TaNb$_{3}$AsP$_{3}$ in No. 8 was studied in GGA-PBEsol, where its mean atomic volume equals 15.9 Å3/atom.